DFT results

Task: estimate the WC result for Sb substituting for Sn (6-fold site) in a sheet of Sn2O3 (1 in 12).
Answer: net spin moment of the cell 0.999 μB and largest spin moment on one atom 0.190 μB

Task: estimate the DFT (PBEsol) result for a S atom occupying a F lattice site (site 1 of 3) in SrMnF5 (space group C2/c) (1 in 20) (remark: not the ground state).
Answer: substitution energy 3.67 eV

Q: What does DFT (PBEsol) give for a neutral Ga vacancy in Zr4GaAl (space group P4/mcc) (24-atom cell)?
A: The density of states within about 0.4 eV of the Fermi level is 1.109 states/eV per atom.

Task: estimate the r²SCAN+rVV10 result for the LaRh2B2N (100) surface (space group I4/mmm) (5.8 Å film).
Answer: surface energy 2.28 J/m2

Task: estimate the HSE06 hybrid DFT result for the Ti3Te4 (110) surface (space group C2/m) (7.1 Å film).
Answer: calculated smallest direct gap 0.318 eV

Task: estimate the DFT (PBEsol) result for the Lu2Zr2O7 (110) surface (space group C2/m) (10.9 Å film).
Answer: ionization energy 6.60 eV

Q: What does DFT (PBEsol) give for a neutral Se-site vacancy in CuAsSe (space group Pnma) (24-atom cell)?
A: The density of states within about 0.4 eV of the Fermi level is 0.192 states/eV per atom.

Q: What does HISS+SOC give for the (100) surface of SrLaAgSe3 (space group P21/m) (22.9 Å film)?
A: The ionization energy is 5.94 eV.

Q: What does DFT (PBEsol) give for Rh3CuZn2 (space group Cmmm)?
A: The volume is 13.0 Å³/atom.

Task: estimate the DFT (PBEsol) result for a neutral Ta-on-Co antisite (next to 8 Co, 1 Nb and 3 Ta) in Ta3NbCo12 (space group P-6m2) (48-atom cell).
Answer: density of states within about 0.4 eV of the Fermi level 1.015 states/eV per atom

Q: What does r2SCAN meta-GGA give for a neutral Zn-site vacancy (site 2 of 4) in Zn6S5Te (space group R3) (24-atom cell)?
A: The mean outward shift of the defect site's first shell of neighbours is -0.101 Å and the largest shift of a host atom is 0.381 Å.

Task: estimate the r²SCAN-L result for the (001) surface of NbV2Ga2 (space group C2/m) (14.5 Å film) (remark: doubtful: the cells may be in different spin or electronic states, so their differences needn't come from the stated change).
Answer: work function 3.47 eV